Within PBEsol, tetragonal Cd4SeTe3 in P-4m2, tetragonal is found to have a reciprocal of the direction-averaged inverse hole effective mass of 0.138 m_0, a Hill-averaged shear modulus GH of 14.49 GPa, a Young's modulus (Voigt–Reuss–Hill average) of 39.17 GPa, an elastic stiffness constant C11 of 68.54 GPa and an elastic stiffness constant C12 of 26.85 GPa.
tetragonal Mg2STe in P4/mmm, tetragonal was studied in r2SCAN (remark: doubtful), where its reciprocal of the direction-averaged inverse hole effective mass equals 0.397 m_0.
Within GLLB-SC, tetragonal dihydrogen monoxide in P42nm, tetragonal (+2.4% uniaxial strain along [001]) (remark: doubtful) is found to have a reciprocal of the direction-averaged inverse hole effective mass of 3.148 m_0.
Within PBEsol+D3(BJ), orthorhombic AlInPAs in Pmm2, orthorhombic (-1% uniaxial strain along [100]) is found to have a reciprocal of the direction-averaged inverse hole effective mass of 0.179 m_0.
orthorhombic Zn2CdS2Te in Imm2, orthorhombic (on the lattice of MgZn2S2Te) was studied in PBE, where its reciprocal of the direction-averaged inverse hole effective mass equals 0.521 m_0.
Within PBEsol, Ruddlesden-Popper distrontium stannate in I4/mmm, tetragonal is found to have a reciprocal of the direction-averaged inverse hole effective mass of 1.311 m_0.
Cs6OCl4 in R-3c (-1% uniaxial strain along [0001]) was studied in LDA, where its reciprocal of the direction-averaged inverse hole effective mass equals 4.481 m_0.
Within PBE, tetragonal SnTiCaSrO6 in I-4, tetragonal (-1.5% biaxial strain in the (100) plane, other dimensions held) (remark: doubtful) is found to have a reciprocal of the direction-averaged inverse hole effective mass of 2.161 m_0.
Sb2SSeI2 in P21/m (-2.4% uniaxial strain along [001]) was studied in r2SCAN (remark: doubtful), where its reciprocal of the direction-averaged inverse hole effective mass equals 1.129 m_0.
Within PBE, Li2SbTaO6 in R3 (remark: doubtful) is found to have a reciprocal of the direction-averaged inverse hole effective mass of 3.930 m_0.
rhombohedral Ca2F3Cl in R3m, rhombohedral was studied in PBEsol (remark: doubtful), where its reciprocal of the direction-averaged inverse hole effective mass equals 1.931 m_0.
orthorhombic Zr2SnBaO6 in Pmm2, orthorhombic (-3.6% biaxial strain in the (010) plane) was studied in r2SCAN (remark: doubtful), where its reciprocal of the direction-averaged inverse hole effective mass equals 1.408 m_0.
Within GLLB-SC, orthorhombic TaBiBa2O6 in Pmm2, orthorhombic (+2% uniaxial strain along [001]) is found to have a reciprocal of the direction-averaged inverse hole effective mass of 1.295 m_0.
rhombohedral AlScY2N4 in R-3m, rhombohedral was studied in PBE, where its reciprocal of the direction-averaged inverse hole effective mass equals 0.409 m_0, its Hill-averaged shear modulus GH equals 103.0 GPa, its Young's modulus (Voigt–Reuss–Hill average) equals 259.4 GPa, its elastic stiffness constant C11 equals 325.2 GPa and its elastic stiffness constant C12 equals 122.8 GPa.
Within PBEsol, alpha-rhodium sesquioxide (-0.8% biaxial strain in the (0001) plane) is found to have a reciprocal of the direction-averaged inverse hole effective mass of 2.339 m_0.
orthorhombic HfAl2PbO6 in Imm2, orthorhombic was studied in PBE, where its reciprocal of the direction-averaged inverse hole effective mass equals 1.274 m_0.